Calculations on a free-standing 1.02 nm diameter [100] nanowire of cubic hafnium(III) nitride [Fm$\bar{3}$m, #225] (32-atom Hf$_{16}$N$_{16}$ repeat unit, axial transport at 300 K) with r²SCAN (remark: not checked against measurements) yield a ballistic-limit conductance (chemical potential shift Δμ = -0.2 eV) of 9.03 G₀, a ballistic-limit conductance (chemical potential shift Δμ = -0.1 eV) of 8.96 G₀, a ballistic-limit conductance (chemical potential shift Δμ = +0.1 eV) of 10.3 G₀ and a ballistic-limit conductance (chemical potential shift Δμ = +0.2 eV) of 11.8 G₀.
Calculations on a free-standing 1.15 nm diameter [100] nanowire of tetragonal HfAl$_3$ [I4/mmm, #139] (D022, Al$_{18}$Hf$_6$ per repeat unit (24 atoms), T = 300 K, conduction along the nanowire axis) with PBEsol + non-self-consistent spin-orbit coupling on rescaled r2SCAN geometries (remark: not checked against measurements; partly reconstructed from the ideal cut) yield a Sharvin conductance of 5.29 G₀, an area-specific ballistic conductance G$_{bal}$/A of 0.395 ×10¹⁵ S/m², a ballistic conductance per unit area normalised by its bulk value of 0.769 and a σ/σ$_{bulk}$ (same constant τ) of 0.279.
With RPBE on rescaled r2SCAN geometries, we obtain for a free-standing 0.96 nm diameter [110] nanowire of tetragonal zirconium trialuminide [I4/mmm, #139] (D0₂₃ structure, repeat unit Al$_{18}$Zr$_6$ (24 atoms), 300 K, transport along the nanowire axis) (remark: not checked against measurements; functionals differ widely on its moments; very sensitive to the Fermi level) a ballistic-limit conductance (chemical potential shift Δμ = -0.2 eV) of 3.16 G₀, a ballistic-limit conductance (chemical potential shift Δμ = -0.1 eV) of 1.58 G₀, a ballistic-limit conductance (chemical potential shift Δμ = +0.1 eV) of 4.78 G₀ and a ballistic-limit conductance (chemical potential shift Δμ = +0.2 eV) of 3.53 G₀.
Calculations on a free-standing 1.52 nm diameter [2-1-10] nanowire of hexagonal cobalt metal [P6$_3$/mmc, #194] (43 atoms/cell, 300 K, I ∥ wire axis) with GGA-PBEsol (remark: not checked against measurements; a lower magnetic state may have been missed) yield a Sharvin conductance of 28.5 G₀, an area-specific ballistic conductance G$_{bal}$/A of 1.22 ×10¹⁵ S/m², a ballistic conductance per unit area normalised by its bulk value of 1.09, a σ/σ$_{bulk}$ (same constant τ) of 1.08 and a percentage of ballistic conductance carried by majority-spin electrons of 43 %.
Calculations on a free-standing 1.52 nm diameter [111] nanowire of cubic iridium [Fm$\bar{3}$m, #225] (85 atoms/cell, 300 K, I ∥ wire axis) with PBEsol on rescaled r2SCAN geometries (remark: not checked against measurements) yield a ballistic-limit conductance (chemical potential shift Δμ = -0.2 eV) of 13.6 G₀, a ballistic-limit conductance (chemical potential shift Δμ = -0.1 eV) of 12.7 G₀, a ballistic-limit conductance (chemical potential shift Δμ = +0.1 eV) of 13.0 G₀ and a ballistic-limit conductance (chemical potential shift Δμ = +0.2 eV) of 14.4 G₀.
Calculations on a free-standing 0.93 nm diameter [100] nanowire of tetragonal dimolybdenum nitride [I4$_1$/amd, #141] (24-atom Mo$_{16}$N$_8$ repeat unit, axial transport at 300 K) with r²SCAN (remark: not checked against measurements) yield a ballistic-limit conductance (chemical potential shift Δμ = -0.2 eV) of 5.57 G₀, a ballistic-limit conductance (chemical potential shift Δμ = -0.1 eV) of 4.41 G₀, a ballistic-limit conductance (chemical potential shift Δμ = +0.1 eV) of 5.87 G₀ and a ballistic-limit conductance (chemical potential shift Δμ = +0.2 eV) of 3.72 G₀.
With PBEsol on rescaled r2SCAN geometries, we obtain for a free-standing 1.29 nm diameter [100] nanowire of tetragonal titanium trialuminide [I4/mmm, #139] (D022, Al$_{24}$Ti$_8$ per repeat unit (32 atoms), T = 300 K, conduction along the nanowire axis) (remark: not checked against measurements) a Sharvin conductance of 6.10 G₀, an area-specific ballistic conductance G$_{bal}$/A of 0.362 ×10¹⁵ S/m², a ballistic conductance per unit area normalised by its bulk value of 0.659, a σ/σ$_{bulk}$ (same constant τ) of 0.256 and a percentage of ballistic conductance carried by majority-spin electrons of 56 %.